Simulation summary

According to r2SCAN+U, spinel Fe<sub>2</sub>GeO<sub>4</sub> has an E<sub>form</sub> of -1.72 eV per atom. According to r2SCAN meta-GGA, monoclinic Li<sub>5</sub>YS<sub>4</sub> in P2/m has an E<sub>form</sub> of -1.74 eV per atom. According to r2SCAN meta-GGA, monoclinic VReO<sub>4</sub> in C2/m has an E<sub>form</sub> of -2.16 eV per atom. At the r2SCAN meta-GGA level, orthorhombic MnCo<sub>5</sub>Ga<sub>6</sub> in Immm shows an E<sub>form</sub> of -0.17 eV per atom. At the r2SCAN meta-GGA level, HfCr47C48 in P-62m shows an E<sub>form</sub> of 0.10 eV per atom. At the HSE06 hybrid DFT level, SnGe3O8 in Immm shows an E<sub>form</sub> of -1.65 eV per atom. At the r2SCAN meta-GGA level, orthorhombic Cu<sub>3</sub>VSe<sub>2</sub>S<sub>2</sub> in Cmm2 shows an E<sub>form</sub> of -0.65 eV per atom. According to r2SCAN meta-GGA, orthorhombic Na<sub>2</sub>La<sub>2</sub>Pd<sub>24</sub>As<sub>16</sub>O in Amm2 (no spin) has an E<sub>form</sub> of -0.54 eV per atom. At the r2SCAN meta-GGA level, rhombohedral Li<sub>2</sub>Zn<sub>3</sub>Ga in R-3m shows an E<sub>form</sub> of -0.20 eV per atom. According to r2SCAN meta-GGA, tetragonal HfWRe in I4mm has an E<sub>form</sub> of -0.22 eV per atom. According to r2SCAN meta-GGA, tetragonal CuIn<sub>2</sub>AsS<sub>2</sub> in I-4m2 has an E<sub>form</sub> of -0.53 eV per atom. According to r2SCAN meta-GGA, orthorhombic Sc<sub>2</sub>WRu<sub>3</sub> in Cmmm has an E<sub>form</sub> of -0.47 eV per atom.